Calculated properties

Task: estimate the DFT (r2SCAN) result for GaCu2Ba2F12 in No. 2.
Answer: effective hole mass along a direction 4° from the a axis 5.2 m_e and mh* along [01−1] 48 m_e

Q: What does DFT (r2SCAN) give for Li4Ba3As4 in Immm?
A: The bulk modulus B0 is 39 GPa.

Q: What does DFT (r2SCAN) give for Rh3ZrCa2 in No. 65?
A: The mean Bader basin volume V_Bader of Ca is 12.6 Å^3, the mean Bader basin volume V_Bader of Zr is 13.5 Å^3 and the mean Bader basin volume V_Bader of Rh is 25.0 Å^3.

Q: What does DFT (r2SCAN) give for Hf6CO in No. 163?
A: The reflectivity at 450 nm is 49 %, the reflectivity at 550 nm is 48 %, the reflectivity at 633 nm is 48 % and the reflectivity at 650 nm is 48 %.

Task: estimate the DFT (r2SCAN) result for Al3Cu2NiSc3 in No. 189.
Answer: plasma frequency 3.93 eV, root-mean-square Fermi velocity 4.30 ×10⁵ m/s, product of resistivity and mean free path 14.5 ×10⁻¹⁶ Ω m², minimum plasma frequency 2.98 eV, maximum plasma energy ħω_p 5.34 eV and resistivity–mean free path product along the best axis 7.72 ×10⁻¹⁶ Ω m²

Task: estimate the DFT (r2SCAN) result for Sc6As2TeS3 in No. 12.
Answer: bulk modulus B0 90 GPa

Task: estimate the DFT (r2SCAN) result for Al(OH)3 in P212121.
Answer: splitting of the top two valence bands 0.00 eV

Task: estimate the DFT (r2SCAN) result for NiPd5Al2 in Pbam.
Answer: mean Bader basin volume V_Bader of Ni 11.2 Å^3, mean Bader basin volume V_Bader of Pd 17.5 Å^3 and mean Bader basin volume V_Bader of Al 6.6 Å^3

Task: estimate the DFT (r2SCAN) result for GaHf5Sb3 in No. 193.
Answer: unscreened free-carrier plasma energy ħω_p 2.41 eV, lowest of the three principal unscreened plasma energies 2.27 eV, energy of the lowest plasmon mode 18.51 eV, negative of the ratio of the real to the imaginary part of the permittivity at 633 nm 0.07, αs (opaque sample) 42 % and fraction of daylight transmitted by a 10-nm-thick film 23 %

Q: What does r2SCAN shifted to the HSE06 gap give for Na2In2B2P4O18H2 in No. 14?
A: The long-wavelength refractive index is 1.60, the ion-clamped dielectric constant is 2.57, the index of refraction n for 589 nm light is 1.61, the zero-frequency electronic birefringence Δn(0) is 0.016, the double refraction for 589 nm light is 0.016 and the Abbe value is 77.

Task: estimate the DFT (r2SCAN) result for CeNa2P2 in No. 164.
Answer: Ce 5d PDOS per atom integrated over occupied states 2.2, Ce 4f PDOS per atom integrated over occupied states 1.0, centroid of the occupied Ce 4f PDOS (E_VBM = 0) -0.38 eV, P 3p PDOS per atom integrated over occupied states 4.1 and centroid of the occupied P 3p PDOS (E_VBM = 0) -1.10 eV

Task: estimate the r2SCAN+U result for Ti2Mn3Li3O10 in No. 2.
Answer: m*_DOS (electrons) 11 m_e, conduction-band effective DOS at 300 K 9.1e+20 cm⁻³, gap to the next-higher conduction band in the same spin channel 0.33 eV, mh 3.6 m_e, mh* (DOS) 4.1 m_e and Nv at 300 K 2.1e+20 cm⁻³

Task: estimate the DFT (r2SCAN) result for IrK2Rb2O4 in No. 12.
Answer: m*_DOS (electrons) 9.8 m_e, conduction-band effective DOS at 300 K 7.7e+20 cm⁻³, gap to the next-higher conduction band in the same spin channel 0.00 eV, mh 33 m_e, mh* (DOS) 15 m_e and Nv at 300 K 1.4e+21 cm⁻³

Q: What does DFT (r2SCAN) give for Eu4LuSn3S12 in Pmc21?
A: The orbital-resolved DOS at EF for Eu 5d (eV⁻¹ per Eu atom) is 0.033, the orbital-resolved DOS at EF for Eu 4f (eV⁻¹ per Eu atom) is 3.87, the orbital-resolved DOS at EF for Lu 5d (eV⁻¹ per Lu atom) is 0.025, the orbital-resolved DOS at EF for Lu 4f (eV⁻¹ per Lu atom) is 0.00, the orbital-resolved DOS at EF for Sn 5s (eV⁻¹ per Sn atom) is 0.022 and the orbital-resolved DOS at EF for Sn 5p (eV⁻¹ per Sn atom) is 0.005.

Task: estimate the DFT (r2SCAN) result for TlLi2PS4 in No. 121.
Answer: average volume per atom 21.8 Å³ per atom

Q: What does DFT (r2SCAN) give for NiAs-type NbS?
A: The absorptive part of the interband relative permittivity at 3 eV is 12 and the absorptive part of the interband relative permittivity at 5 eV is 4.9.

Task: estimate the DFT (r2SCAN) result for RhSbAs in P21/c.
Answer: shear modulus 81.1 GPa, Young's modulus E 202 GPa, Poisson ratio 0.24, density 8.41 g/cm3, K 130 GPa and AU 0.56
In the lab, it shows a density of 8.55 g/cm³ (arsenopyrite, 298 K).

Q: What does DFT (r2SCAN) give for LaPt4GaAl2 in R-3m?
A: The reflectivity at 450 nm is 47 %, the reflectivity at 550 nm is 63 %, the reflectivity at 633 nm is 66 % and the reflectivity at 650 nm is 67 %.

Task: estimate the r2SCAN+rVV10 result for TcPb2Br8 in No. 12.
Answer: me* at 17° from [10−1] 5.8 m_e, b-axis electron effective mass 16 m_e and me* at 8° from [101] 16 m_e

Task: estimate the r2SCAN+rVV10 result for Ga2Te2S in No. 44.
Answer: principal component of the electric field gradient at the gallium site -5.76 ×10²¹ V/m², gallium electric field gradient (EFG) asymmetry parameter 0.01, magnitude of the Ga quadrupole coupling constant 23.8 MHz, maximum gallium nuclear quadrupole resonance (NQR) frequency 11.9 MHz, principal component of the electric field gradient at the tellurium site -26.9 ×10²¹ V/m² and tellurium electric field gradient (EFG) asymmetry parameter 0.21

Task: estimate the DFT (r2SCAN) result for Pd5MnMg2 in No. 55.
Answer: Mn 3d PDOS per atom integrated over occupied states 5.4, barycentre of the filled part of the Mn 3d band referenced to the Fermi energy -3.11 eV, Pd 4d PDOS per atom integrated over occupied states 9.5 and barycentre of the filled part of the Pd 4d band referenced to the Fermi energy -2.76 eV

Task: estimate the DFT (r2SCAN) result for PtCuS2 in No. 53.
Answer: principal component of the electric field gradient at the copper site 2.53 ×10²¹ V/m², copper electric field gradient (EFG) asymmetry parameter 0.29, magnitude of the Cu quadrupole coupling constant 13.4 MHz, maximum copper nuclear quadrupole resonance (NQR) frequency 6.81 MHz, principal component of the electric field gradient at the sulfur site 4.43 ×10²¹ V/m² and sulfur electric field gradient (EFG) asymmetry parameter 0.36

Task: estimate the r2SCAN+rVV10 result for ZnPrCsTe3 in No. 63.
Answer: a-axis hole mass mh,a 0.19 m_e, hole mass along the b-axis 2.0 m_e and hole effective mass along [001] 2.3 m_e

Task: estimate the DFT (r2SCAN) result for Ga2Ag13 in No. 2.
Answer: Ag 4d PDOS per atom integrated over occupied states 9.9, barycentre of the filled part of the Ag 4d band referenced to the Fermi energy -4.92 eV, Ga 4s PDOS per atom integrated over occupied states 1.5, barycentre of the filled part of the Ga 4s band referenced to the Fermi energy -6.35 eV, Ga 4p PDOS per atom integrated over occupied states 2.6 and barycentre of the filled part of the Ga 4p band referenced to the Fermi energy -3.36 eV

Q: What does r2SCAN shifted to the HSE06 gap give for Zn3Rb2SiP4 in No. 21?
A: The long-wavelength refractive index is 2.69, the ion-clamped dielectric constant is 7.22, the index of refraction n for 589 nm light is 2.95, the zero-frequency electronic birefringence Δn(0) is 0.286, the double refraction for 589 nm light is 0.431 and the direct optical absorption onset E_onset at 1 μm⁻¹ is 2.27 eV.

Q: What does DFT (r2SCAN) give for InAg2YS4 in No. 74?
A: The mean Bader basin volume V_Bader of Ag is 18.9 Å^3, the mean Bader basin volume V_Bader of Y is 14.2 Å^3, the mean Bader basin volume V_Bader of In is 15.5 Å^3 and the mean Bader basin volume V_Bader of S is 24.8 Å^3.

Task: estimate the DFT (r2SCAN) result for In5Y in No. 65.
Answer: average volume per atom 25.1 Å³ per atom

Q: What does r2SCAN+rVV10 give for C12H14N4O6Zn in No. 2?
A: The N 2p PDOS per atom integrated over occupied states is 3.5, the centroid of the occupied N 2p PDOS (E_VBM = 0) is -4.23 eV, the H 1s PDOS per atom integrated over occupied states is 0.6 and the centroid of the occupied H 1s PDOS (E_VBM = 0) is -5.72 eV.

Q: What does r2SCAN shifted to the HSE06 gap give for PtBaH4 in No. 71?
A: The long-wavelength refractive index is 2.15, the ion-clamped dielectric constant is 4.61, the index of refraction n for 589 nm light is 2.25, the zero-frequency electronic birefringence Δn(0) is 0.091, the double refraction for 589 nm light is 0.149 and the Abbe value is 13.

Task: estimate the r2SCAN+U result for Ca2CoWO6 in P21/c.
Answer: m*_DOS (electrons) 9.8 m_e, conduction-band effective DOS at 300 K 7.7e+20 cm⁻³, gap to the next-higher conduction band in the same spin channel 0.00 eV, mh 5.3 m_e, mh* (DOS) 9.8 m_e and Nv at 300 K 7.6e+20 cm⁻³

Q: What does DFT (r2SCAN) give for NiMnSb4 in No. 10?
A: The g(EF) is 0.39 per eV per atom.

Q: What does r2SCAN+rVV10 give for Sr2Ge2Se5 in P21/c?
A: The electron effective mass along a direction 18° from the reciprocal axis c* is 0.27 m_e, the b-axis electron effective mass is 0.64 m_e and the effective electron mass at 18° to the a direction is 1.4 m_e.